Fe14AlGe in Cmmm, interstitial N by r²SCAN → single-atom nitrogen binding energy in the host 0.26 eV, relaxation volume of one N interstitial 7.4 Å3, change in total cell magnetisation on addition of one nitrogen atom 0.31 μ_B
monoclinic Hf₅O₂N₅ in C2/m, N self-interstitial (Nᵢ) by r²SCAN → single-atom nitrogen binding energy in the host -1.37 eV, relaxation volume of one N interstitial 3.3 Å3, change in total cell magnetisation on addition of one nitrogen atom 0.00 μ_B
orthorhombic CeMnSi₂ in Cmcm, N interstitial defect (Nᵢ) by r²SCAN → single-atom nitrogen binding energy in the host 0.36 eV, relaxation volume of one N interstitial 3.9 Å3, change in total cell magnetisation on addition of one nitrogen atom 3.31 μ_B
rhombohedral PtSi₆₄ in R3̄m, N interstitial defect (Nᵢ) by r²SCAN (remark: may include the filling of a band) → single-atom nitrogen binding energy in the host 0.15 eV
monoclinic MgSi in P2₁/m, N interstitial defect (Nᵢ) by r²SCAN → single-atom nitrogen binding energy in the host 1.32 eV, relaxation volume of one N interstitial 7.0 Å3, change in total cell magnetisation on addition of one nitrogen atom 0.00 μ_B
orthorhombic ZrO₂ in Pca2₁, N interstitial defect (Nᵢ) by r²SCAN → single-atom nitrogen binding energy in the host -4.30 eV, relaxation volume of one N interstitial 6.6 Å3, change in total cell magnetisation on addition of one nitrogen atom 1 μ_B
rhombohedral Mg₂TeSe in R3m, N interstitial defect (Nᵢ) by r²SCAN+rVV10 → single-atom nitrogen binding energy in the host -2.43 eV, relaxation volume of one N interstitial -12.3 Å3, change in total cell magnetisation on addition of one nitrogen atom 1 μ_B
Zr6C3O2 in C2/m, interstitial N by r²SCAN (remark: with the framework broken) → single-atom nitrogen binding energy in the host 3.37 eV
Ni3Cu in I4/mmm, interstitial N by r²SCAN → single-atom nitrogen binding energy in the host -0.75 eV, relaxation volume of one N interstitial 7.9 Å3, change in total cell magnetisation on addition of one nitrogen atom -1.84 μ_B
trigonal Fe₇Ni₂ in P3̄m1, N interstitial defect (Nᵢ) by r²SCAN → single-atom nitrogen binding energy in the host -0.77 eV, relaxation volume of one N interstitial 7.7 Å3, change in total cell magnetisation on addition of one nitrogen atom -0.86 μ_B
MgHg3Te4 in P-43m, interstitial N by r²SCAN+rVV10 → single-atom nitrogen binding energy in the host -2.96 eV, relaxation volume of one N interstitial -14.7 Å3, change in total cell magnetisation on addition of one nitrogen atom 1 μ_B
cubic Sr₈Al₇ in P2₁3, N interstitial defect (Nᵢ) by r²SCAN → single-atom nitrogen binding energy in the host 1.69 eV, relaxation volume of one N interstitial -5.9 Å3, change in total cell magnetisation on addition of one nitrogen atom -2.45 μ_B
tetragonal Fe₈Pt in I4/mmm, N interstitial defect (Nᵢ) by r²SCAN → single-atom nitrogen binding energy in the host -0.02 eV, relaxation volume of one N interstitial 6.6 Å3, change in total cell magnetisation on addition of one nitrogen atom -0.03 μ_B
rhombohedral Sc₈ZrN₆ in R3̄, N self-interstitial (Nᵢ) by r²SCAN → single-atom nitrogen binding energy in the host 4.57 eV, relaxation volume of one N interstitial -4.5 Å3, change in total cell magnetisation on addition of one nitrogen atom 0.00 μ_B
tetragonal NbPd₄Pt₄ in I4/mmm, N interstitial defect (Nᵢ) by r²SCAN → single-atom nitrogen binding energy in the host -1.95 eV, relaxation volume of one N interstitial 11.8 Å3, change in total cell magnetisation on addition of one nitrogen atom 0.00 μ_B
V4C in I41/amd, interstitial N by r²SCAN → single-atom nitrogen binding energy in the host 2.33 eV, relaxation volume of one N interstitial 5.9 Å3, change in total cell magnetisation on addition of one nitrogen atom 0.00 μ_B
hexagonal Sr₃Al₅ in P6₃/mmc, N interstitial defect (Nᵢ) by r²SCAN (remark: in a cell of 16 atoms) → single-atom nitrogen binding energy in the host 1.42 eV, relaxation volume of one N interstitial -3.0 Å3
rock-salt InAs in Fm-3m, interstitial N by r²SCAN → single-atom nitrogen binding energy in the host -1.02 eV, relaxation volume of one N interstitial 11.2 Å3, change in total cell magnetisation on addition of one nitrogen atom 0.00 μ_B
kotulskite (PdTe) in P6₃/mmc, N interstitial defect (Nᵢ) by r²SCAN → single-atom nitrogen binding energy in the host -3.01 eV, relaxation volume of one N interstitial 14.7 Å3, change in total cell magnetisation on addition of one nitrogen atom 0.00 μ_B
orthorhombic LaNi₄Si in Cmmm, N interstitial defect (Nᵢ) by r²SCAN → single-atom nitrogen binding energy in the host -0.51 eV, relaxation volume of one N interstitial 10.7 Å3, change in total cell magnetisation on addition of one nitrogen atom 0.00 μ_B